Computed values

[HSE06 + SOC] AlP/GaAs0.25P0.75 heterostructure on GaP(001): conduction band discontinuity ΔEc (positive if higher in GaAs0.25P0.75) = 0.599 eV, valence band discontinuity ΔEv (positive if higher in AlP) = -0.816 eV, calculated band gap of AlP = 2.204 eV, calculated band gap of GaAs0.25P0.75 = 1.987 eV
[a dielectric-dependent hybrid + SOC] β-In0.25Ga1.75O3/β-Al0.5In0.25Ga1.25O3 on β-Ga2O3(001): conduction band discontinuity ΔEc (positive if higher in β-Al0.5In0.25Ga1.25O3) = 0.324 eV, calculated band gap of β-In0.25Ga1.75O3 = 4.863 eV, calculated band gap of β-Al0.5In0.25Ga1.25O3 = 5.159 eV
[HSE06 + SOC] Si0.78125Ge0.21875/Si0.46875Ge0.53125 on Si(110): conduction band discontinuity ΔEc (positive if higher in Si0.46875Ge0.53125) = 0.058 eV, valence band discontinuity ΔEv (positive if higher in Si0.78125Ge0.21875) = -0.333 eV, calculated band gap of Si0.78125Ge0.21875 = 0.938 eV, calculated band gap of Si0.46875Ge0.53125 = 0.663 eV
[HSE06 + SOC] In0.4375Ga0.5625As0.75Sb0.25/GaAs0.3125Sb0.6875 heterostructure on InP(110): conduction band discontinuity ΔEc (positive if higher in GaAs0.3125Sb0.6875) = 0.495 eV, valence band discontinuity ΔEv (positive if higher in In0.4375Ga0.5625As0.75Sb0.25) = -0.275 eV, calculated band gap of In0.4375Ga0.5625As0.75Sb0.25 = 0.473 eV, calculated band gap of GaAs0.3125Sb0.6875 = 0.693 eV
[HSE06 + SOC] Si0.125Ge0.875/Zn0.0625Mg0.9375S heterostructure on Ge(110) (remark: this method failed a lab check: barrier for electrons): conduction band discontinuity ΔEc (positive if higher in Zn0.0625Mg0.9375S) = 0.464 eV
[a dielectric-dependent hybrid + SOC] β-Al0.5In0.25Ga1.25O3/β-Ga2O3 on β-Ga2O3(−201): conduction band discontinuity ΔEc (positive if higher in β-Ga2O3) = -0.281 eV, calculated band gap of β-Al0.5In0.25Ga1.25O3 = 5.183 eV, calculated band gap of β-Ga2O3 = 5.050 eV
[HSE06 + SOC] AlP/GaAs0.125P0.875 on GaAs0.125P0.875(001): conduction band discontinuity ΔEc (positive if higher in GaAs0.125P0.875) = 0.603 eV, valence band discontinuity ΔEv (positive if higher in AlP) = -0.702 eV, calculated band gap of AlP = 2.248 eV, calculated band gap of GaAs0.125P0.875 = 2.149 eV
[HSE06 + SOC] In0.0625Ga0.9375As0.8125Sb0.1875/In0.75Ga0.25As heterostructure on InP(001): conduction band discontinuity ΔEc (positive if higher in In0.75Ga0.25As) = -0.302 eV, valence band discontinuity ΔEv (positive if higher in In0.0625Ga0.9375As0.8125Sb0.1875) = 0.185 eV, calculated band gap of In0.0625Ga0.9375As0.8125Sb0.1875 = 0.565 eV, calculated band gap of In0.75Ga0.25As = 0.448 eV
[HSE06 + SOC] GaSb/Al0.5625Ga0.4375As0.0625Sb0.9375 heterostructure on GaSb(001): conduction band discontinuity ΔEc (positive if higher in Al0.5625Ga0.4375As0.0625Sb0.9375) = 0.385 eV, valence band discontinuity ΔEv (positive if higher in GaSb) = 0.290 eV, calculated band gap of GaSb = 0.589 eV, calculated band gap of Al0.5625Ga0.4375As0.0625Sb0.9375 = 1.264 eV
[HSE06 + SOC] Al0.125Ga0.875N/Al0.375Ga0.625N heterostructure on AlN(0001): conduction band discontinuity ΔEc (positive if higher in Al0.375Ga0.625N) = 0.312 eV, calculated band gap of Al0.125Ga0.875N = 3.584 eV, calculated band gap of Al0.375Ga0.625N = 4.133 eV
[HSE06 + SOC] Zn0.1875Cd0.8125Se/InP heterostructure on InP(110) (remark: this method failed a lab check: barrier for electrons): conduction band discontinuity ΔEc (positive if higher in InP) = 0.212 eV
[a dielectric-dependent hybrid + SOC] KTaO3/La0.5Y0.5Al0.25Sc0.75O3 heterostructure on PrScO3(001) (remark: this method failed a lab check: barrier for electrons): conduction band discontinuity ΔEc (positive if higher in La0.5Y0.5Al0.25Sc0.75O3) = 2.605 eV